Simulation summary

- Na2BSO4F3 (space group P-1), (101) surface: r2SCAN surface energy per unit area 0.26 J/m^2
- ordered Zr0.75Ti0.25O2 (space group I-42m): evGW0 from r2SCAN evGW0 direct band gap 5.95 eV
- CaRh3B2 (space group P6/mmm): r2SCAN bulk modulus K 207 GPa
- Sr4HfO6 (space group R-3c): r2SCAN enthalpy of formation -3.22 eV per atom